Calculated properties

With r²SCAN+rVV10, we obtain for the reaction O-H* + HfCl4 → O-HfCl3* + HCl at a full inhibitor layer of (tert-butyl)(dimethylamino)dimethylsilane (bound by SiMe2(tBu)(NMe2) + H* → SiC6H15* + C2H7N; 2.1 per nm²), less one molecule per cell, on amorphous SiO2 with 4.1×10¹⁴ OH/cm² (1.45 nm² cell) (remark: one patch of a glass that a learned potential made; the slab has a lower form) a Bader atomic charge of the O atom taking part in the reaction, at the transition state of -1.50 e, a Bader atomic charge of the H atom taking part in the reaction, at the transition state of 0.46 e, a Bader atomic charge of the Hf atom taking part in the reaction, at the transition state of 2.54 e and a Bader atomic charge of the Cl atom taking part in the reaction, at the transition state of -0.47 e.
Calculations on the reaction Hf(NMe2)4 → HfC8H24N4(H)* (in which the surface's O-H bond parts, with what it took from the surface in brackets; Hf(NMe2)4 = tetrakis(dimethylamido)hafnium) at a full inhibitor layer of dichlorodimethylsilane (bound by SiMe2Cl2 + H* → SiC2H6Cl* + HCl; 3.3 per nm²), less one molecule per cell, on amorphous HfO2 with 6.7×10¹⁴ OH/cm² (1.19 nm² cell) with r²SCAN+rVV10 (remark: one patch of a glass that a learned potential made) yield a Bader atomic charge of the O atom taking part in the reaction, at the transition state of -1.32 e, a Bader atomic charge of the H atom taking part in the reaction, at the transition state of 0.57 e and a Bader atomic charge of the N atom taking part in the reaction, at the transition state of -1.17 e.